DFT results

MACE-MPA-0 (machine-learned potential) run on PdNiGeSi [Pmn21] finished: Voigt–Reuss–Hill shear modulus = 55.33 GPa, isotropic Young's modulus in the Voigt–Reuss–Hill (VRH) scheme = 146.4 GPa, Hill-averaged Poisson ratio = 0.323, longitudinal acoustic velocity (polycrystalline average) = 5.230 km/s, S-wave velocity of the polycrystalline material = 2.675 km/s, Debye characteristic temperature from elastic data = 367.8 K
r²SCAN+D3(BJ) run on BiSbTe2Se [R3m], sheet, 1 layer (remark: doubtful) finished: ionization energy = 5.73 eV
DFT (PBEsol) run on tetragonal SnSi2Ge3(100) surface [I-4m2, No. 119], H-capped slab of thickness 4.0 Å finished: slab thickness between the outermost non-H nuclei = 2.129 angstrom, minimum interatomic distance excluding H atoms = 2.376 angstrom
DFT (r2SCAN) run on δ′-NbN(10-10) surface [P63/mmc, No. 194], 10.1 Å thick film finished: near-Fermi-level density of states (DOS, window half-width ≈ 0.2 eV) = 0.385 states/eV per atom
RPBE run on ScAlN2, thin film exposing the (110) face, around 8 Å thick, {100} surface in the parent cubic setting, substitutional Y on the outermost Sc sites finished: E_vac − E_CBM = 1.56 eV
DFT (PBEsol) run on monoclinic BaN2(010) surface [C2/c, No. 15], 6.5 Å thick film finished: electron work function = 1.97 eV
DFT (PBE) run on tetragonal CaMnSi(100) surface [P4/nmm, No. 129], 9.8 Å thick film finished: surface energy γ = 1.24 J m⁻²
DFT (PBE) run on In2AlP2As [Imm2], (100) surface, 8.3 Å film finished: ionization energy = 5.34 eV